- ZrPdTe4 [C2/m]: MACE-MPA-0 (machine-learned potential) (remark: doubtful: the cell and its end members may not have kept one structure) excess enthalpy over a mechanical mixture of P-3m1 PdTe2 and P-3m1 ZrTe2 97.04 meV/atom